DFT results

Q: What does r2SCAN+rVV10 give for the etch step (*Ge)(*Si)(*SiH)GeF + HF(g) → (*Ge)(*Si)GeF2 + *SiH2 (HF breaking the Ge-Si dimer bond) on Si0.5Ge0.5(100)-(2×1):H (one H per dimer atom) (bond cleavage at the Ge initially bound to F (1.77 Å), Si (2.40 Å), Si (2.46 Å) and Ge (2.44 Å), the broken bond being 2.46 Å long, 1.22 nm² cell) (remark: one random arrangement of the alloy)?
A: The Ge-F distance at the transition state (a bond that the reaction forms) is 2.17 Å, the Si-H distance at the transition state (a bond that the reaction forms) is 2.07 Å, the scissile F–H bond length in the transition structure is 1.01 Å, the scissile Ge–Si bond length in the transition structure is 3.16 Å and the lower limit of the transition-state imaginary vibrational frequency is 229 cm⁻¹.